{"compound": "Zn5Se4Te", "space_group": "Cm, no. 8", "system": "Fe at the Zn position (next to 3 Se and 1 Te), 1 in 15", "method": "HSE", "calculated max. energy gap near EF [eV]": 1.871, "calculated HOMO-LUMO energy gap ΔEHL [eV]": 1.871, "total spin moment ms of the cell [μ_B]": 4, "largest on-site spin moment [μ_B]": 3.591}